Calculated properties

* Zr3Nb2N5 (C2/m), (110) surface, 12.0 Å film: HSE12 density of states within about 0.2 eV of the Fermi energy 0.228 states/eV per atom
* Mg3Gd (Fm-3m), (110) surface, 7.7 Å film: PBEsol (remark: not the ground state; doubtful) density of states within about 0.2 eV of the Fermi energy 1.310 states/eV per atom
* TiMoC (R3m): r2SCAN+SOC density of states within about 0.2 eV of the Fermi energy 0.701 states/eV per atom, average Fermi velocity 2.553 10⁵ m/s
* Al2Mo (Cmcm), (0 0 1)-oriented surface, 7.3 Å slab: HSE06 density of states within about 0.2 eV of the Fermi energy 0.489 states/eV per atom
* BiMg2N (R-3m), (11-20)-oriented surface, 4.9 Å slab: PBEsol (remark: doubtful) density of states within about 0.2 eV of the Fermi energy 0.328 states/eV per atom
* GeTaTi (I4/mmm), (0 0 1)-oriented surface, 7.1 Å slab: r2SCAN density of states within about 0.2 eV of the Fermi energy 0.708 states/eV per atom
* LaPdZnGe2 (I-4m2), (100) surface, 6.3 Å film: MS-PBEl (remark: doubtful: the cell's symmetry or starting geometry may have kept it from a lower structure) density of states within about 0.2 eV of the Fermi energy 0.552 states/eV per atom
* Ag3Ni3Sn2 (R-3m), (11-20)-oriented surface, 10.9 Å slab: r2SCAN+rVV10 density of states within about 0.2 eV of the Fermi energy 0.477 states/eV per atom